First-principles data

- Mg2InAsN4 (space group Pmn21): r2SCAN effective mass of electrons 0.21 m_0
- 4Hb-TaSe2 (space group P63/mmc), P substituting for Se (site 1 of 2), 1 in 24: r²SCAN+D3(BJ) cell parameter a 3.467 Å, lattice constant c 25.03 Å, average distance from the dopant site to its 3 nearest neighbors 2.439 Å, relative change in mean atomic volume -0.567 %
- 2H-SnS2 (space group P-3m1), Ru replacing Sn (Ru_Sn), on 1 of 9 sublattice sites: r²SCAN+rVV10 net spin magnetization integrated over the cell 2 μ_B, maximum site-projected spin moment 1.201 μ_B
- TiTa2Se4(110) surface (space group C2/m), thickness t = 13.1 Å: BEEF-vdW net magnetization 0.21 μB per atom
- Mg14InGa (space group P4/mmm), neutral N interstitial, 64-atom cell, from the pure elements: PBEsol formation enthalpy -1.40 eV
- Ni4Cu4Zn (space group I4/mmm), (001) surface, 7.1 Å film: r2SCAN density of states N(E) averaged over approximately E_F ± 0.2 eV 0.992 states/eV per atom
- Mg2C (space group Fm-3m), (110) surface, 7.7 Å film: SCAN ionization potential (IP) 4.02 eV
- TaMo3Se6Te2 (space group Cm), neutral Se vacancy (site 3 of 6), 24-atom cell: rev-vdW-DF2 (remark: doubtful: the average over energy may be far from the value at the Fermi level itself, and can even change the other way) density of states N(E) averaged over approximately E_F ± 0.4 eV 0.254 states/eV per atom
- Hf4NiGe (space group I422), neutral Ge-on-Ni antisite, 24-atom cell, from the pure elements: SCAN+rVV10 (remark: doubtful: it includes the strain energy of another functional's geometry) formation enthalpy -1.43 eV
- KRb3AuBr2Cl (space group Pm): r2SCAN (remark: doubtful) m_h* (harmonic average over directions) 3.432 m_0
- MgHgGePbP4 (space group I-4): r2SCAN V/N 24.4 Å3/atom
- MgLa4Zn (space group P4/mmm): LDA density of states N(E) averaged over approximately E_F ± 0.4 eV 1.162 states/eV per atom
- Fe2Ni5(100) surface (space group C2/c), thickness t = 10.9 Å: PBEsol specific surface energy 2.78 J m-2
- Sn7Si5 (space group Pm), neutral Sn vacancy (site 7 of 7), 24-atom cell: r2SCAN average outward displacement of the defect's nearest neighbors -0.217 Å, largest displacement of a host atom 0.632 Å
- Pb7S4Se3 (space group Cm): r²SCAN+rVV10 calculated widest band gap in the vicinity of the Fermi level 0.614 eV, calculated E_LUMO − E_HOMO 0.614 eV
- CaRuFeSi2 (space group I-4m2), neutral Si vacancy, 25-atom cell, from the pure elements: r2SCAN formation enthalpy 2.15 eV
- Ti3Co5Al2(110) surface (space group P4/mmm), thickness t = 8.2 Å: r²SCAN+rVV10 (remark: doubtful) calculated band gap E_g 0.00 eV
- La3Zn2(110) surface (space group I4/mmm), thickness t = 7.9 Å: LDA WF 3.20 eV
- CoNiAl6(11-20) surface (space group R3m), thickness t = 5.5 Å: r2SCAN nearest-neighbor distance averaged over all atoms 2.562 Å, height difference between the highest and lowest nuclei in the film 4.238 Å, shortest interatomic distance 2.325 Å
- V2Ir3Pt3 (space group P-6m2), neutral Ir on the vanadium site (Ir_V) (site 2 of 2), 24-atom supercell, elemental reference states: PBEsol formation enthalpy 2.56 eV
- alpha-GaN, Ca replacing Ga (Ca_Ga), on 1 of 18 sublattice sites: r2SCAN cell parameter a 3.220 Å, lattice constant c 5.235 Å, average distance from the dopant site to its 4 nearest neighbors 2.243 Å, relative change in mean atomic volume 2.790 %
- Mo2CoNi (space group I4/mmm), neutral Ni monovacancy (V_Ni), 32-atom supercell, elemental reference states: r2SCAN formation enthalpy 2.30 eV
- La2Co5B4 (space group Fmmm), Ru substituting for Co (site 1 of 3), 1 in 15: r2SCAN ΔE_sub -0.77 eV
- Al5InPAs5 (space group R3): PET-OMAD-S+D3(BJ) (machine-learned potential) arithmetic mean of the Voigt and Reuss shear moduli 33.82 GPa, aggregate Young's modulus Y (VRH) 87.79 GPa, single-crystal elastic constant C11 121.2 GPa, single-crystal elastic constant C12 55.20 GPa, single-crystal elastic constant C13 38.87 GPa, single-crystal elastic constant C33 143.3 GPa
- Ba3MnNb2O9 (space group P-3m1): PBEsol+DMFT long-time d-shell moment in the paramagnet (maximum over sites) 4.796 μ_B, maximum instantaneous local moment of a d shell 4.817 μ_B
- Co3PtPd2(100) surface (space group C2/m), thickness t = 21.9 Å: r2SCAN calculated band gap E_g 0.00 eV
- Ce2Pd2Pb(100) surface (space group P4/mbm), thickness t = 11.7 Å: HSE06 density of states N(E) averaged over approximately E_F ± 0.2 eV 0.946 states/eV per atom
- CaLa2CoBi (space group P2/m), Sr substituting for La, 1 in 12: r2SCAN density of states N(E) averaged over approximately E_F ± 0.4 eV 0.544 states/eV per atom
- Nb6MoCr (space group I4/mmm), Sb substituting for Cr, 1 in 4: vdW-DF2 (remark: doubtful: it includes the strain energy of another functional's geometry) ΔE_sub 0.53 eV
- Nb4W2Mo3 (space group P-3m1): r²SCAN+D3(BJ)-ATM (remark: doubtful: the average over energy may be far from the value at the Fermi level itself, and can even change the other way) density of states N(E) averaged over approximately E_F ± 0.4 eV 0.550 states/eV per atom
- Hf6MnZn5 (space group Immm), neutral Hf on the Zn site (Hf_Zn) (next to 8 Hf), 24-atom supercell: PBEsol density of states N(E) averaged over approximately E_F ± 0.4 eV 0.797 states/eV per atom, spin polarisation near the Fermi level -1.52 %, net spin magnetization integrated over the cell 0.589 μ_B, maximum site-projected spin moment 0.166 μ_B
- AgCu2Zn3 (space group P4/mmm): r2SCAN V/N 13.5 Å3/atom